Simulation summary

Se3S2 (#9) by r2SCAN and r2SCAN+rVV10 => largest Pockels coefficient 5.68 pm/V, largest n3r 80.8 pm/V, largest n3r over the permittivity along the field 12.6 pm/V